- Mo4W4Ta(100) [#139], 4.7 Å film: r2SCAN+SOC electron work function 3.9 eV
- GaIn5TeSe5 [#8], sheet, 1 layer: rVV10 (remark: doubtful) electron affinity 4.7 eV
- In5Cl3I2 [#12]: HSE03 theoretical electronic band gap 1.7 eV
- CoIr2Ru2(11-20) [#160], 9.3 Å film: r²SCAN (remark: doubtful) surface formation energy 2.9 J/m^2
- Ti2CSb [#194]: r²SCAN ΔE_f -0.8 eV atom⁻¹
- TaCa2Na3O6 [#70], Cl_{O} defect (site 1 of 2), 1 in 12: HSE unit-cell parameter a 6.759 Å, b-axis lattice constant 9.579 Å, c-axis lattice parameter 20.03 Å, ⟨d_NN⟩ at the dopant site 2.562 Å, per-atom volume change ΔV/V_0 5.710 %
- AlGa4Sb5(100) [#82], 4.8 Å film: WC theoretical E_g (direct) 0.246 eV [lab value: Al0.2Ga0.8Sb (alloy, F-43m): band gap 0.94 eV (300 K, cast ingot, p-type 8.6e17 to 2.8e18 cm-3, optical)]
- PbInZn4Hf6 [#139]: optB88-vdW (remark: doubtful: it includes the strain energy of another functional's geometry) ΔE_f -0.1 eV atom⁻¹
- PdRhLaSbAs [#129], V_{Rh}^× defect, 30-atom cell, from the pure elements: MS-PBEl (remark: doubtful: it includes the strain energy of another functional's geometry) defect formation energy 1.7 eV
- Pb2Ru [#123]: PET-OMAD-S (machine-learned potential) mean atomic volume 24 Å³ per atom
- VPt2Se6 [P-31m]: r2SCAN+D3(BJ) average DOS within approximately ±0.4 eV of the Fermi level 0.514 states/eV per atom, spin polarization around the Fermi energy 60.91 %, maximum local spin moment 1.689 Bohr magnetons
- Te4O9 [#148], Fe_{Te} defect (6-fold site), 1 in 8: r2SCAN+rVV10 unit-cell parameter a 9.256 Å, c-axis lattice parameter 14.03 Å, average of the 6 shortest interatomic distances from the doping site 1.855 Å, per-atom volume change ΔV/V_0 -3.970 %
- AgRb2AsS4 [#2], V_{Ag}^× defect, 32-atom cell: DFT-LDA theoretical widest DOS gap near the Fermi level E_F 1.524 eV, theoretical gap between the highest occupied and lowest unoccupied levels 0.000 eV
- SnHgS2 [P-1], (001) surface, 9.2 Å film: r²SCAN ionization potential (IP) 6.2 eV
- Co3Ag [P-6m2]: PBEsol+DMFT largest lasting magnetic moment of any d shell in the paramagnetic regime 0.960 Bohr magnetons, maximum instantaneous local moment of a d shell 1.664 Bohr magnetons, mass enhancement factor 2.630
- AgLa2F8 [#12]: r²SCAN ΔE_f -3.5 eV atom⁻¹
- Zn5HgS4Se2 [#1]: r²SCAN unit-cell parameter a 3.902 Å, b-axis lattice constant 6.458 Å, c-axis lattice parameter 10.44 Å
- ZnSc2La [#123], V_{Zn}^× defect, 32-atom cell: r2SCAN+D3(BJ) average DOS within approximately ±0.4 eV of the Fermi level 1.213 states/eV per atom
- hafnium disilicide [#15]: DFT-LDA average DOS within approximately ±0.4 eV of the Fermi level 0.269 states/eV per atom
- TiHf5C2N4 [#164], V_{Hf}^× defect (site 2 of 3), 36-atom cell: SG4 average DOS within approximately ±0.4 eV of the Fermi level 0.197 states/eV per atom
- NbTi4ZrN6 [#156], V_{Ti}^× defect (site 3 of 4), 48-atom cell: r²SCAN average nearest-neighbor outward relaxation at the defect site 0.083 Å
- Cd5Se3Te2 [Cm], As substituting for Te (site 1 of 2), 1 in 6: HSE theoretical gap between the highest occupied and lowest unoccupied levels 0.000 eV
- SnHf2S5Se [#156]: HSE06+D3(BJ) theoretical widest DOS gap near the Fermi level E_F 1.279 eV, theoretical gap between the highest occupied and lowest unoccupied levels 1.279 eV
- Sn3GaPt12 [#123], Pd_{Pt} defect (site 2 of 5), 1 in 24: r²SCAN substitution energy E_sub -0.2 eV